crystal; symmetry; system; functional; tensile surface stress τ averaged over in-plane directions [N/m]
CsTaB₂O₆ (010); #31; top layer O, then Cs and Ta; r²SCAN; 1.3